Compound	Symmetry	System	Method	Remark	Result
tetragonal SrPd₂Au₄ intermetallic	I4/mmm, No. 139	-	DFT-LDA	-	density of states within about 0.2 eV of the Fermi level 0.382 states/eV per atom
orthorhombic YGa₂ intermetallic	Cmcm, No. 63	on the lattice of ScGa2	DFT (PBEsol)	-	density of states within about 0.2 eV of the Fermi level 0.475 states/eV per atom
tetragonal Y₄Sc intermetallic	I4/m, No. 87	-	DFT (PBEsol)	-	density of states within about 0.2 eV of the Fermi level 1.552 states/eV per atom; shear modulus (Hill average) 24.00 GPa; Young's modulus (Hill average) 60.84 GPa; elastic constant C11 69.15 GPa; elastic constant C12 27.48 GPa; elastic constant C13 34.14 GPa
orthorhombic STeTl	Cmcm, No. 63	at 4.5 GPa	DFT-LDA	doubtful	density of states within about 0.2 eV of the Fermi level 0.376 states/eV per atom